| crystal | case | theory | remark | Fermi level above the amorphous InGaZnO4 VBM at which charge states +6 and +5 have equal formation energy [eV] |
|---|---|---|---|---|
| V_O+NH near the interface of amorphous SiO2 on amorphous InGaZnO4 | at a depth of 1.3 Å in amorphous InGaZnO4 from interface 1 | HSE | one site in one model; a metastable level; the passivant doesn't stay bonded at the defect; the defect moves or rebonds away from this site; an unsure charge correction; this method missed its lab check | 1.57 |